PdSbAs (space group Pmn21), +1.6% biaxial strain in the (001) plane, other dimensions held by r²SCAN (remark: without LO-TO splitting) -> highest phonon wavenumber at q = 0 (without LO–TO splitting) 212 cm^-1
PtCuPTe2 (space group Cmc2_1, No. 36) by WC -> average DOS within approximately ±0.2 eV of the Fermi level 0.246 states/eV per atom